First-principles data

RhCo3 (Pm-3m) | r²SCAN | magnetic moment 1.72 μ_B/atom
Mn2CaSrO6 (Cmmm) | r²SCAN+U | electric field gradient V_zz at Sr 5.84 ×10²¹ V/m² | EFG asymmetry parameter η at the Sr site 0.41 | modulus of the strontium nuclear quadrupole coupling e²Qq/h 43.1 MHz | highest-frequency Sr NQR line 7.08 MHz | electric field gradient V_zz at Ca 2.82 ×10²¹ V/m² | EFG asymmetry parameter η at the Ca site 0.25
Zn6Au8Ag (R-3) | r²SCAN | bare intraband plasma frequency ħω_p 5.53 eV | smallest principal Drude plasma energy ħω_p 5.22 eV | LSPR quality factor −ε′/ε″ (λ = 633 nm) 1.5 | opaque-surface solar absorptance α_sol 22 % | fraction of daylight transmitted by a 10-nm-thick film 28 % | spectral width of the hyperbolic regime 0.00 eV
Ru2PuSiC (Cmcm) | r²SCAN | plasma energy ħω_p 2.14 eV | root-mean-square Fermi velocity 1.85 ×10⁵ m/s | λ × ρ_0 22.5 ×10⁻¹⁶ Ω m² | minimum plasma energy ħω_p 1.94 eV | largest principal plasma frequency 2.26 eV | ρλ along the most favorable axis 20.3 ×10⁻¹⁶ Ω m²
CaCuO2 (Pnma) | r²SCAN+U | electric field gradient V_zz at Ca 1.48 ×10²¹ V/m² | EFG asymmetry parameter η at the Ca site 0.87 | modulus of the calcium nuclear quadrupole coupling e²Qq/h 1.46 MHz | highest-frequency Ca NQR line 0.287 MHz | electric field gradient V_zz at Cu 13.6 ×10²¹ V/m² | EFG asymmetry parameter η at the Cu site 0.80
Sn5Y8Sb (I-4) | r²SCAN | DOS at the Fermi level 0.66 per eV per atom
AcH2At (P-3m1) | r²SCAN+rVV10 | n(Ac 6d) per atom summed over filled states 1.9 | occupied Ac 6d band centre relative to the VBM -2.03 eV | n(Ac 5f) per atom summed over filled states 0.4 | occupied Ac 5f band centre relative to the VBM -1.42 eV | n(H 1s) per atom summed over filled states 1.1 | occupied H 1s band centre relative to the VBM -2.05 eV
AuCuRhSc (Pmmm) | r²SCAN | nearest-neighbour bond length d(Cu–Au) 2.69 Å | nearest-neighbour bond length d(Sc–Rh) 2.69 Å
Bi2SnGa2 (P4/mbm) | r²SCAN+rVV10 | bulk resistivity times mean free path along the axis where the product is largest 13.1 ×10⁻¹⁶ Ω m²
OsRuPr2P2O2 (P-4m2) | r²SCAN (remark: 4f levels left out) | theoretical E_gap 0.00 eV
Ga2Ni6Nd3 (Im-3m) | r²SCAN | CIELAB lightness L* 84 | CIE a* 0.00 | CIELAB yellow-blue coordinate b* 12 | C* 12
Hf7S12 (P-1) | r²SCAN | B_0 62 GPa
Ag2F3 (R-3c) | r²SCAN | plasma energy ħω_p 1.67 eV | root-mean-square Fermi velocity 1.65 ×10⁵ m/s | λ × ρ_0 31.0 ×10⁻¹⁶ Ω m² | minimum plasma energy ħω_p 1.55 eV | largest principal plasma frequency 1.73 eV | ρλ along the most favorable axis 28.6 ×10⁻¹⁶ Ω m²
GaIn2Pd8 (Immm) | r²SCAN | plasma energy ħω_p 4.83 eV | root-mean-square Fermi velocity 6.98 ×10⁵ m/s | λ × ρ_0 15.7 ×10⁻¹⁶ Ω m² | minimum plasma energy ħω_p 4.24 eV | largest principal plasma frequency 5.31 eV | ρλ along the most favorable axis 13.8 ×10⁻¹⁶ Ω m²
K2PtS6H6 (P-3) | r²SCAN+rVV10 | ΔE_f -0.52 eV atom⁻¹
Pt2RuPa (P4/mmm) | r²SCAN | Im ε_inter at ħω = 0.5 eV 15 | Im ε_inter at ħω = 0.75 eV 23 | Im ε_inter at ħω = 1 eV 26 | Im ε_inter at ħω = 1.25 eV 24 | Im ε_inter at ħω = 1.5 eV 21 | Im ε_inter at ħω = 2 eV 17